Calculated properties

clean Si-Co-Si trilayer-terminated CoSi<sub>2</sub>(111), C atom (bonded to 2 H, N and C) of intact adsorbed HNEtMe, adsorbate coverage of 0.91 per nm² / RPBE ΔSCF on r²SCAN+rVV10 geometries (remark: its lab check passed, but had no case like this) / core-level C 1s binding energy (from the Fermi level, calibrated to one measured line) 286.06 eV
hydrogen-passivated Si(100)-2×1 surface with one H bonded to each dimer Si atom, reaction Si-H* + Ge(NMe2)4 → Si-Ge(NMe2)3* + HNMe2 (ligand exchange on a hydrogen-ended surface), simulation box cross-sectional area: 1.18 nm2 / RPBE//r²SCAN+rVV10 (remark: not checked against measurements) / adsorption energy before reaction (negative if bound) 0.56 eV / reaction energy (from the separated reactants to the separated products) 0.11 eV / reaction energy (from the separated reactants to the adsorbed products, before desorption) 0.31 eV / desorption energy of the gaseous product -0.19 eV
pristine (0001) facet of Ru, ordered monolayer of the phosphonic acid C6H2F5O3P (R-PO(OH)2 → RPO3H* + ½ H2, R = pentafluorophenyl), surface density 3.17 molecules per nm², 2 in each cell / rev-vdW-DF2 (remark: this kind of calculation missed its lab check; such changes were mostly too negative) / change in work function on coating -0.80 eV
amorphous indium zinc oxide with an atomic In:Zn ratio of 1:1, In atom (bonded to 6 O; 3.48 Å from the defect) at an O vacancy holding one H (charge +1; as H on metal; the missing O was bonded to 2 In and 2 Zn; nearest metals Zn at 1.9 Å, In at 2.1 Å, Zn at 2.6 Å, In at 3.0 Å and In at 3.6 Å) / DFT-r2SCAN (remark: not checked against measurements; a learned potential made the glass; without the cell's charged background, about 0.2 eV higher per unit of positive charge; with the core hole its sign may differ) / initial-state In 1s binding-energy shift (relative to its element's mean in the defect-free film) 0.44 eV / initial-state In 1s binding-energy shift (relative to the same atom without the defect) -0.06 eV
adsorbed CH<sub>3</sub>CH(CH<sub>3</sub>)OH on Mo(110) (cyclopentadienyl precoverage 2.3 nm⁻²), slab area 1.75 × 10⁻¹⁴ cm² per cell / r²SCAN+rVV10//rev-vdW-DF2 (remark: the same calculation in rev-vdW-DF2 missed its lab check on clean surfaces) / adsorption energy (negative if bound) -0.96 eV
diamond (C), substitutional Zn (Zn<sub>C</sub>), charge 0, spin 1, about C2v symmetry, nucleus: C with 4 C at 1.50 to 1.56 Å, 1.5 Å from the atom with the most spin, mean of 2 alike / r²SCAN on HSE06 geometries (remark: in a test radical the isotropic part was over 25% off the all-electron value) / isotropic ¹³C hyperfine coupling a -5.34 MHz / axial ¹³C hyperfine coupling b (A∥ = a + 2b) 1.36 MHz
AuAl2 (space group Fm-3m), Cr migration by the vacancy mechanism, on Al's site, paired with a vacancy of Al / DFT-r2SCAN (remark: this method missed its lab check) / activation energy of diffusion at a fixed vacancy concentration 1.07 eV
hydroxylated monoclinic ZrO2(-111), with 4.5 bridging OH per nm², ordered monolayer of the silanetriol C10H7F17O3Si (O-H* + R-Si(OH)3 → O-Si(OH)2R* + H2O, R = 1H,1H,2H,2H-perfluorodecyl), 2.25 molecules per nm², 1 per cell / r²SCAN+rVV10 on rev-vdW-DF2 geometries (remark: this kind of calculation missed its lab check; such changes were mostly too negative; the silanes aren't cross-linked; protons moved, so the layer isn't quite the equation's product; includes a rearrangement of the surface) / change in work function on coating (the step in the vacuum level, with no band bending) 0.39 eV